Compound	Space group	Case	Theory	Remark	Result
NiCu3O6	No. 65	substitutional cadmium impurity at the copper site (Cd(Cu)) (site 1 of 2), 1/9 substitution	hybrid DFT (HSE06)	-	average DOS within approximately ±0.4 eV of the Fermi level 0.019 states/eV per atom; cell spin magnetic moment 10 μ_B; largest on-site spin moment 1.046 μ_B
Sr4Bi2S	No. 139	-	DFT (r2SCAN)	-	formation energy from the elements -1.44 eV atom⁻¹
MnIrCoAl	F-43m	(110) surface, 10.3 Å film	hybrid DFT (HSE06)	-	calculated bandgap 0.00 eV
Ba2CdWO6	No. 87	substitutional strontium impurity at the barium site (Sr(Ba)), 1/6 substitution	DFT (LDA)	doubtful: it includes the strain energy of another functional's geometry	substitutional energy 0.24 eV